According to r2SCAN, Y2Zn3Sn (space group Pmm2) has a distance between nearest zinc atoms of 2.47 angstrom, a minimum Zn–Sn interatomic distance of 2.66 angstrom and a minimum Y–Zn interatomic distance of 3.03 angstrom.